clean monoclinic HfO2(001), ordered monolayer of the carboxylic acid C7H5F9O2 (R-COOH → RCOO* + H*, R = 1H,1H,2H,2H-perfluorohexyl, H* on a surface anion), 2.53 molecules per nm², 2 per cell by rev-vdW-DF2 (remark: this kind of calculation missed its lab check; such changes were mostly too negative; the surface may rebuild to a lower form; includes a rearrangement of the surface) => work function change upon coating (vacuum level shift, no band bending) -1.31 eV
amorphous SiO2 with 4.1 F per nm², Cl atom (bonded to Al) of intact adsorbed AlMe2Cl, coverage 0.69 per nm² by PBEsol ΔSCF on r2SCAN+rVV10 geometries (remark: not checked against measurements; one small patch, and a learned potential made the glass; the surface is metastable, as it has a lower form; at best metastable, as a reacted form is lower) => Cl 2p3/2 core-level shift vs. gas-phase dimethylaluminum chloride (Cl bonded to Al) -0.96 eV